Calculated properties

MoH2Cp2 adsorbed on Mo(111) | detailed balance with unit sticking on RPBE//rev-vdW-DF2 (remark: the same calculation in rev-vdW-DF2 missed its lab check on binding energies; some starts fell apart, so it may be short-lived) | lg(k_des/s⁻¹) at T = 200 °C 2.0 | lg(k_des/s⁻¹) at T = 300 °C 4.8 | lg(k_des/s⁻¹) at T = 400 °C 6.7
extra C atom at an interstitial site in an Mo(110)/a-Al₂O₃/Mo(110) sandwich, 1.3 Å from the outermost electrode layer at interface 1, areal density 8.9×10¹³ cm⁻² | LAK (remark: one site in one model; includes a wider rearrangement of the stack; not checked against measurements) | formation energy at the electrode's Fermi level (against graphite) 0.49 eV
β-Si₃N₄ (0001) facet functionalized with NH₂ at 6.0/nm² and NH at 6.0/nm², O atom (in O2; bonded to O, and to Si of the surface; accepting an H bond from N) of reacted O3 (split into O2 (on Si) and H2NO (with NH2 from the slab, with no bond to the surface)), at a coverage of 0.67/nm² | HSE06 ΔSCF on r2SCAN+rVV10 geometries (remark: its lab check passed, but had no case like this; other products may be lower; less sure, as electrons probably drifted into a level that the hole pulls down) | O 1s binding energy (referenced to the vacuum level of the adsorbate-free surface, calibrated to one measured line) 536.62 eV
unsupported 12-cation-layer (011) slab cleaved from ferroelectric o-Hf₀.₅Zr₀.₅O₂ (Pca21), polarization along c, alternating Hf and Zr planes, 1×2 supercell, 1 O²⁻ moved from the negative to the positive surface per 75 Å² cell | one-shot HSE06 on r2SCAN+rVV10 orbitals and geometries (remark: not checked against measurements; the k-mesh can miss a band edge) | electron affinity χ of the positively poled surface, referenced to the bulk conduction band minimum 1.32 eV | depth of the bulk conduction band minimum below the vacuum level of the negative polar face 1.33 eV